Crystal; Symmetry; Case; Method; Atomic volume [Å^3/atom]
Ti12HfIn3; No. 44; external pressure of 3 GPa; DFT-r2SCAN; 17.8